- Cs3IBr2 (P-6m2): GGA-PBE average volume per atom 54 Å^3/atom
- NiCu2Al (F-43m), pressurized to 3 GPa: EAM (force field) average volume per atom 13 Å^3/atom